First-principles data

Compound & Symmetry & System & Theory & Remark & K (= Z*$_{w}$·ρ, j ∥ jump direction, negative along the electron flow) [μΩ-cm] \\
\hline
AuAl & P21/m & jump of one host Al atom into a neighboring Al vacancy, 3.43 Å jump with fractional vector 0, -1, 0, from the 2e Al site whose nearest neighbor is Au at 2.61 Å to an equivalent one, cell with β = 92° & LAK + a wind-force scattering model & the same calculation in r2SCAN missed its lab check; the jump passes through an intermediate minimum & -110 \\
niobium disilicide (NbSi$_{2}$) & P6$_{2}$22 & exchange of a host Si atom with a neighboring Si vacancy, 2.84 Å hop along (0.32, -0.37, 0) in fractional coordinates & RPBE + a wind-force scattering model & the same calculation in r2SCAN missed its lab check; the calculated sign isn't robust; its sign is often wrong in transition metals & -29 \\
tungsten (W) & Im$\bar{3}$m & exchange of a solute Al atom with a neighboring W vacancy, 2.74 Å hop along (0.5, 0.5, 0.5) in fractional coordinates & LAK + a wind-force scattering model & the same calculation in r2SCAN missed its lab check; the calculated sign isn't robust; its sign is often wrong in transition metals & 15 \\
Pt$_{2}$Al$_{3}$ & P$\bar{3}$m1 & exchange of a host Pt atom with a neighboring Pt vacancy, 4.21 Å hop along (1, 1, 0) in fractional coordinates & r2SCAN + a wind-force scattering model & this method missed its lab check; its sign is often wrong in transition metals; the jump passes through an intermediate minimum & -488 \\